Computed values

Compound & Space group & Theory & Result \\
\hline
CaLa$_{2}$Co$_{2}$ & Cmmm & r2SCAN & shear modulus 13.7 GPa; Young's modulus 34.6 GPa; Poisson ratio 0.27; density 4.99 g/cm³; hydrostatic bulk modulus 21.8 GPa; universal anisotropy index 1.4 \\
La5Se5S2 & C2/m & r2SCAN+rVV10 & band centre from the Fermi level (filled shells, S 3p) -3.95 eV \\